Computed values

HSE06 run on MgPtAu2O4 (C2/m) finished: magnetic moment per atom = 0.0 μ_B/atom
HSE06 run on Li2SnTeO6 (Pnn2) finished: static k value = 14